Simulation summary

Within DD-r2SCANH, Bi2O2S (P-3m1, No. 164) (-1% biaxial strain in the (0001) plane) is found to have a calculated VBM–CBM gap of 2.42 eV.